Calculated properties

1. strontium manganese iron oxide (Sr₆Mn₂Fe₂O₁₃) (space group No. 65): r²SCAN+U density 5.29 g/cm3, energy above the lowest-energy combination of other phases 8 meV per atom